We ran RPBE at r2SCAN's lattice on a C substitutional on O (C<sub>O</sub>) in m-hafnium dioxide (C1-symmetric defect at the 3-fold O site, q = +4) and found that its average C–O bond length over 2 bonds to the defect C is 1.323 angstrom.